Formula	Space group	System	Functional	Electron affinity (EA) [eV]
ordered Sn0.5Ge0.5Se2	C2/m	2D sheet, 2L	rVV10	5.74
akimotoite (MgSiO3)	-	(10-11) slab, d_slab = 7.9 Å	DFT (PBEsol)	2.40